Calculated properties

According to r²SCAN+rVV10 with HSE06 band edges, a film of Mo(110) on CaIn₂P₂(0001) (remark: this method failed a lab check: a barrier's change between two metals on one substrate) has an electron injection barrier of 1.22 eV and a hole injection barrier of -0.08 eV. According to r²SCAN+rVV10 with HSE06 band edges, a CuPd(110)/YF₃(111) (β-YF3 type) stack has an electron injection barrier of 4.53 eV. At the r²SCAN with HSE06 band edges level, ZnTe(110) with a Pd₂Ga overlayer (remark: this method failed its lab check) shows an electron injection barrier of 0.92 eV and a hole injection barrier of 1.04 eV. In the lab, Ti on TiO2 shows a Schottky barrier for electrons of 0.18 eV (oxide or sulphide film on metal contact, Schottky emission I-V-T). According to r²SCAN+rVV10 with HSE06 band edges, Ti(0001) on TiO2(101) (anatase structure) has an electron injection barrier of -0.04 eV. According to r²SCAN with HSE06 band edges, BeTe(110) with a ZrZn overlayer (remark: this method failed its lab check) has an electron injection barrier of 1.32 eV and a hole injection barrier of 1.09 eV. At the r²SCAN+rVV10 with HSE06 band edges level, a film of MnGa(001) on InGaP₂(001) [zincblende (100)] (remark: this method failed a lab check: a barrier's change between two metals on one substrate) shows an electron injection barrier of 0.92 eV and a hole injection barrier of 0.86 eV. At the r²SCAN+rVV10 with HSE06 band edges level, a film of NbP(001) on GeS(001) (remark: this method failed a lab check: a barrier's change between two metals on one substrate) shows an electron injection barrier of 1.12 eV and a hole injection barrier of 0.57 eV. According to r²SCAN+rVV10 with HSE06 band edges, Rh(100)/1L WSe₂ (remark: this method failed a lab check: a barrier's change between two contacts, against spectra) has an electron injection barrier of 0.951 eV and a hole injection barrier of 0.798 eV. At the r²SCAN+rVV10 with HSE06 band edges level, a film of TiB₂(101̄1) on Sb₂Se₃(100) (remark: this method failed a lab check: a barrier's change between two metals on one substrate) shows an electron injection barrier of 0.47 eV and a hole injection barrier of 0.87 eV. According to r²SCAN with HSE06 band edges, Ge(110) with an Yb₃Si₅ overlayer has an electron injection barrier of 0.63 eV and a hole injection barrier of 0.03 eV. At the r²SCAN with HSE06 band edges level, Si(001) with a Hf₂Ni overlayer (remark: this method failed its lab check) shows an electron injection barrier of 0.35 eV and a hole injection barrier of 0.77 eV. According to r²SCAN+rVV10 with HSE06 band edges, a film of ScAl₃(110) on CuAlSe₂(101) (remark: this method failed a lab check: a barrier's change between two metals on one substrate) has an electron injection barrier of 1.09 eV and a hole injection barrier of 1.22 eV. According to r²SCAN with HSE06 band edges, 3C-SiC(110) with a MgB₂ overlayer (remark: this method failed its lab check) has an electron injection barrier of 0.37 eV and a hole injection barrier of 1.85 eV. According to r²SCAN with HSE06 band edges, ZnS(110) with a Sm overlayer (remark: this method failed a lab check: a barrier's change between two contacts on one III–V crystal; this method failed a lab check: a barrier's change between two nitrides or other such compounds on Si or Ge; 4f levels left out) has an electron injection barrier of 0.88 eV and a hole injection barrier of 2.47 eV. At the r²SCAN+rVV10 with HSE06 band edges level, a film of Mg(101̄0) on BeSe(110) (remark: this method failed a lab check: a barrier's change between two metals on one substrate) shows an electron injection barrier of 1.26 eV and a hole injection barrier of 2.08 eV. At the r²SCAN+rVV10 with HSE06 band edges level, a film of Fe₂B(001) on AgYTe₂(001) (remark: this method failed a lab check: a barrier's change between two metals on one substrate) shows an electron injection barrier of 0.31 eV and a hole injection barrier of 1.12 eV. According to r²SCAN+rVV10 with HSE06 band edges, In(101)/1L InSe (remark: this method failed a lab check: a barrier's change between two contacts, against spectra) has an electron injection barrier of 0.139 eV and a hole injection barrier of 2.273 eV. According to r²SCAN with HSE06 band edges, AlN(0001̄) with a Cu overlayer (remark: this method failed its lab check) has an electron injection barrier of 3.56 eV and a hole injection barrier of 2.05 eV. At the r²SCAN+rVV10 with HSE06 band edges level, P21/m Nb2Se3(10-1) on Ia-3 Lu2O3(100) (remark: this method failed a lab check: a barrier's change between two metals on one substrate) shows an electron injection barrier of 2.02 eV and a hole injection barrier of 3.69 eV. At the r²SCAN with HSE06 band edges level, InGaAs₂(001) with a Hf₅Ge₃ overlayer (remark: this method failed its lab check) shows an electron injection barrier of -0.24 eV and a hole injection barrier of 0.76 eV. According to r²SCAN with HSE06 band edges, AlGaN₂(101̄0) with a Ta₂C overlayer (remark: this method failed its lab check) has an electron injection barrier of 1.43 eV and a hole injection barrier of 2.76 eV. According to r²SCAN with HSE06 band edges, SiGe(110) with an YPt₃ overlayer (remark: this method failed its lab check) has an electron injection barrier of 0.81 eV and a hole injection barrier of 0.23 eV. At the r²SCAN with HSE06 band edges level, Si(001) with an YSe overlayer (remark: this method failed its lab check) shows an electron injection barrier of 0.45 eV and a hole injection barrier of 0.67 eV. At the r²SCAN+rVV10 with HSE06 band edges level, a film of Tc(101̄0) on triclinic HfZrO₄(110) [baddeleyite (110)] (remark: this method failed a lab check: a barrier's change between two metals on one substrate) shows an electron injection barrier of 1.75 eV and a hole injection barrier of 3.62 eV.